DFT results

Calculations on tricarbonyl(trimethylenemethane)ruthenium adsorbed on a full inhibitor layer of pivalic acid (bound by tBuCOOH → C5H9O2* + ½ H2; 3.9 per nm²) on pristine (100) surface of TiN (lateral cell area: 1.78 nm²) with r2SCAN+rVV10 (remark: not checked against measurements; its electronic state is in doubt; the reference layer relaxed to a lower form) yield a molecular adsorption energy (negative if bound) of -0.38 eV.